Calculated properties

According to PBEsol+SOC, Fe7InC2 (space group Fm-3m) has a magnetic moment per atom of 1.18 μ_B/atom.
At the r²SCAN level, a SrFeB(100) slab (space group P4/nmm) (5.5 Å thick film) shows a magnetic moment per atom of 0.57 μ_B/atom.
According to HSE, a Ru₅Co(10-10) slab (space group R32) (6.6 Å thick film) has a magnetic moment per atom of 0.92 μ_B/atom.
At the r²SCAN level, Co2Ag3Cu (space group P3m1) shows a magnetic moment per atom of 0.63 μ_B/atom.
According to LDA, a 2D slab of VTe₄ (space group P4/nbm) (2 layers thick) has a magnetic moment per atom of 0.23 μ_B/atom.
At the LDA level, a CaFeNiSi₂(100) slab (space group I-4m2) (11.6 Å thick film) shows a magnetic moment per atom of 0.08 μ_B/atom.
According to GGA-PBEsol, a rock-salt neptunium monoselenide(110) slab (12.1 Å thick film) has a magnetic moment per atom of 2.18 μ_B/atom.
At the HSEsol level, a Rb₂TiF₅(010) slab (space group Immm) (12.6 Å thick film) shows a magnetic moment per atom of 0.12 μ_B/atom.
According to HSE, a Eu₂PBr(10-10) slab (space group R-3m) (3.6 Å thick film) has a magnetic moment per atom of 3.50 μ_B/atom.
According to HSE12s, a (100) film of Hf4Se (about 8 Å thick, with Ti for the outermost Hf) has a magnetic moment per atom of 0.32 μ_B/atom.
At the rev-vdW-DF2 level, the (101) surface of LaCr2P2 (space group I4/mmm) (7.1 Å film) shows a magnetic moment per atom of 0.49 μ_B/atom.
At the LDA level, a MnPdGa₂(110) slab (space group P4/mmm) (5.9 Å thick film) shows a magnetic moment per atom of 0.75 μ_B/atom.